Simulation summary

* Ga₂AlInP₄ (space group Amm2, No. 38): GFN1-xTB (tight binding) atomic volume 23 A^3/atom
* Al₂GaP₂N (space group Imm2, No. 44): DD-RSH-CAM theoretical band-gap energy 1.6 eV